Simulation summary

At the DFT (r2SCAN) level, V6GeSb (Pm-3) shows an unscreened plasma energy of the conduction electrons of 2.87 eV, a lowest bulk plasmon energy of 20.10 eV, a plasmonic figure of merit −ε′/ε″ at 633 nm of 0.08, a solar absorptance of an opaque sample of 38 %, a T_lum (film thickness 10 nm) of 15 % and a mean interband ε″ (800–2500 nm) of 46. According to DFT (r2SCAN), Ni2ZrGa (P63/mmc) has an unscreened plasma energy of the conduction electrons of 4.48 eV, a minimum unscreened plasma energy over polarizations of 3.65 eV, a lowest bulk plasmon energy of 14.96 eV, a solar absorptance of an opaque sample of 48 %, a T_lum (film thickness 10 nm) of 27 % and a bandwidth of hyperbolic dispersion of 0.00 eV. According to DFT (r2SCAN), Fe₂RhPd₃ (Cmmm) has an unscreened plasma energy of the conduction electrons of 5.27 eV, a minimum unscreened plasma energy over polarizations of 5.03 eV, a plasmonic figure of merit −ε′/ε″ at 633 nm of 0.31, a solar absorptance of an opaque sample of 33 %, a T_lum (film thickness 10 nm) of 15 % and a bandwidth of hyperbolic dispersion of 0.00 eV. According to DFT (r2SCAN), BaPdSi (P2₁/c) has an unscreened plasma energy of the conduction electrons of 2.24 eV, a minimum unscreened plasma energy over polarizations of 1.72 eV, a lowest bulk plasmon energy of 10.79 eV, a plasmonic figure of merit −ε′/ε″ at 633 nm of 0.09, a solar absorptance of an opaque sample of 51 % and a T_lum (film thickness 10 nm) of 40 %. According to DFT (r2SCAN), ThCoSiC (P4/nmm) has an unscreened plasma energy of the conduction electrons of 3.97 eV, a minimum unscreened plasma energy over polarizations of 3.26 eV, a lowest bulk plasmon energy of 17.25 eV, a solar absorptance of an opaque sample of 55 %, a T_lum (film thickness 10 nm) of 37 % and a bandwidth of hyperbolic dispersion of 0.00 eV. According to DFT (r2SCAN), Mn₅SiC (Cmcm) has an unscreened plasma energy of the conduction electrons of 1.86 eV, a minimum unscreened plasma energy over polarizations of 1.54 eV, a solar absorptance of an opaque sample of 45 %, a T_lum (film thickness 10 nm) of 22 % and a mean interband ε″ (800–2500 nm) of 37. At the DFT (r2SCAN) level, WCrB (Pnma) shows an unscreened plasma energy of the conduction electrons of 4.46 eV, a minimum unscreened plasma energy over polarizations of 4.02 eV, a solar absorptance of an opaque sample of 39 %, a T_lum (film thickness 10 nm) of 21 %, a bandwidth of hyperbolic dispersion of 0.00 eV and a mean interband ε″ (800–2500 nm) of 51. According to DFT (r2SCAN), Ta₆Mo (C2/m) has an unscreened plasma energy of the conduction electrons of 6.44 eV, a minimum unscreened plasma energy over polarizations of 5.39 eV, a lowest bulk plasmon energy of 22.93 eV, a plasmonic figure of merit −ε′/ε″ at 633 nm of 0.08, a solar absorptance of an opaque sample of 35 % and a T_lum (film thickness 10 nm) of 30 %. According to DFT (r2SCAN), YRuZn (Imma) has an unscreened plasma energy of the conduction electrons of 4.35 eV, a minimum unscreened plasma energy over polarizations of 4.14 eV, a lowest bulk plasmon energy of 14.76 eV, a plasmonic figure of merit −ε′/ε″ at 633 nm of 0.20, a solar absorptance of an opaque sample of 39 % and a T_lum (film thickness 10 nm) of 22 %. According to DFT (r2SCAN), Zn2Ga2Sn (I4/mmm) has an unscreened plasma energy of the conduction electrons of 8.50 eV, a minimum unscreened plasma energy over polarizations of 7.17 eV, a lowest bulk plasmon energy of 13.44 eV, a plasmonic figure of merit −ε′/ε″ at 633 nm of 1.1, a solar absorptance of an opaque sample of 18 % and a T_lum (film thickness 10 nm) of 8 %. According to DFT (r2SCAN), Zr2Cu7 (C2/m) has an unscreened plasma energy of the conduction electrons of 3.61 eV, a minimum unscreened plasma energy over polarizations of 3.19 eV, a lowest bulk plasmon energy of 13.87 eV, a plasmonic figure of merit −ε′/ε″ at 633 nm of 0.40, a solar absorptance of an opaque sample of 37 % and a T_lum (film thickness 10 nm) of 26 %. At the DFT (r2SCAN) level, Sr₂Pd₃Zn₄Al (P-4m2) shows an unscreened plasma energy of the conduction electrons of 5.00 eV, a minimum unscreened plasma energy over polarizations of 4.21 eV, a lowest bulk plasmon energy of 11.28 eV, a plasmonic figure of merit −ε′/ε″ at 633 nm of 0.99, a solar absorptance of an opaque sample of 28 % and a T_lum (film thickness 10 nm) of 35 %. According to DFT (r2SCAN), Y₃Rh₂Ga₉ (Immm) has an unscreened plasma energy of the conduction electrons of 3.10 eV, a minimum unscreened plasma energy over polarizations of 2.77 eV, a lowest bulk plasmon energy of 14.84 eV, a solar absorptance of an opaque sample of 44 %, a T_lum (film thickness 10 nm) of 18 % and a bandwidth of hyperbolic dispersion of 0.00 eV. At the DFT (r2SCAN) level, Y₄ScAg (P4/mmm) shows an unscreened plasma energy of the conduction electrons of 2.88 eV, a minimum unscreened plasma energy over polarizations of 1.43 eV, a lowest bulk plasmon energy of 12.05 eV, a plasmonic figure of merit −ε′/ε″ at 633 nm of 0.02, a solar absorptance of an opaque sample of 47 % and a T_lum (film thickness 10 nm) of 32 %. According to DFT (r2SCAN), Hf3Mo2Ag (P4/mmm) has an unscreened plasma energy of the conduction electrons of 4.58 eV, a minimum unscreened plasma energy over polarizations of 3.78 eV, a lowest bulk plasmon energy of 13.82 eV, a plasmonic figure of merit −ε′/ε″ at 633 nm of 0.29, a solar absorptance of an opaque sample of 40 % and a T_lum (film thickness 10 nm) of 35 %. At the DFT (r2SCAN) level, La₂Ir₂Cu (C2/c) shows an unscreened plasma energy of the conduction electrons of 2.84 eV, a minimum unscreened plasma energy over polarizations of 2.50 eV, a lowest bulk plasmon energy of 12.28 eV, a solar absorptance of an opaque sample of 45 %, a T_lum (film thickness 10 nm) of 22 % and a bandwidth of hyperbolic dispersion of 0.00 eV. At the r2SCAN+rVV10 level, La₂GeSe (P4/mmm) shows an unscreened plasma energy of the conduction electrons of 2.30 eV, a minimum unscreened plasma energy over polarizations of 2.16 eV, a lowest bulk plasmon energy of 12.29 eV, a solar absorptance of an opaque sample of 60 %, a T_lum (film thickness 10 nm) of 48 % and a bandwidth of hyperbolic dispersion of 0.00 eV. At the DFT (r2SCAN) level, YMoB₃ (P2₁/m) shows an unscreened plasma energy of the conduction electrons of 3.41 eV, a minimum unscreened plasma energy over polarizations of 3.01 eV, a lowest bulk plasmon energy of 19.55 eV, a solar absorptance of an opaque sample of 47 %, a T_lum (film thickness 10 nm) of 27 % and a bandwidth of hyperbolic dispersion of 0.00 eV. According to DFT (r2SCAN), ZrNb2Si2 (P4/mbm) has an unscreened plasma energy of the conduction electrons of 2.75 eV, a minimum unscreened plasma energy over polarizations of 2.51 eV, a lowest bulk plasmon energy of 19.28 eV, a solar absorptance of an opaque sample of 44 %, a T_lum (film thickness 10 nm) of 22 % and a bandwidth of hyperbolic dispersion of 0.00 eV. According to DFT (r2SCAN), Li₄Y₃ThS₈ (R-3m) has an unscreened plasma energy of the conduction electrons of 2.34 eV, a minimum unscreened plasma energy over polarizations of 2.17 eV, a lowest bulk plasmon energy of 0.95 eV, a threshold photon energy ħω_ib for interband absorption of 1.37 eV, a width of the transparent region above the plasmon frequency of 0.41 eV and a solar absorptance of an opaque sample of 80 %. At the DFT (r2SCAN) level, Fe₃Co₅ (P4/mmm) shows an unscreened plasma energy of the conduction electrons of 7.31 eV, a minimum unscreened plasma energy over polarizations of 7.24 eV, a lowest bulk plasmon energy of 8.80 eV, a plasmonic figure of merit −ε′/ε″ at 633 nm of 0.11, a solar absorptance of an opaque sample of 35 % and a T_lum (film thickness 10 nm) of 26 %. According to DFT (r2SCAN), SrLa2Co (R-3m) has an unscreened plasma energy of the conduction electrons of 2.87 eV, a lowest bulk plasmon energy of 9.19 eV, a plasmonic figure of merit −ε′/ε″ at 633 nm of 0.37, a solar absorptance of an opaque sample of 40 %, a T_lum (film thickness 10 nm) of 32 % and a bandwidth of hyperbolic dispersion of 0.00 eV. According to DFT (r2SCAN), Ti₄Ir₂Zn₃ (C2/m) has an unscreened plasma energy of the conduction electrons of 2.80 eV, a minimum unscreened plasma energy over polarizations of 2.34 eV, a lowest bulk plasmon energy of 15.10 eV, a solar absorptance of an opaque sample of 45 %, a T_lum (film thickness 10 nm) of 25 % and a bandwidth of hyperbolic dispersion of 0.00 eV. At the DFT (r2SCAN) level, La2Pt5Cu5 (Pmmm) shows an unscreened plasma energy of the conduction electrons of 4.17 eV, a minimum unscreened plasma energy over polarizations of 3.42 eV, a plasmonic figure of merit −ε′/ε″ at 633 nm of 0.18, a solar absorptance of an opaque sample of 40 %, a T_lum (film thickness 10 nm) of 21 % and a bandwidth of hyperbolic dispersion of 0.00 eV.